Computed values

crystal	space group	case	theory	remark	result
Lu2Mo2C3	C2/m	-	OFR2	-	theoretical band gap Eg 0.00 eV
Rb3SbF6	R3	-	HSE	-	theoretical direct band gap 5.705 eV
LaLuV2O8	I-4m2	-0.8% isotropic strain within the (100) plane	MACE-MPA-0 (machine-learned potential)	-	strain energy 1.708 meV atom⁻¹; avg. in-plane stress (+ = tension) -2.422 GPa
Cs3RbIr2Cl2Br10	Pmm2	at a pressure of 8 GPa	HSE12	doubtful: the run may have ended in a false, metastable or unconverged electronic or spin state	theoretical band gap Eg 0.00 eV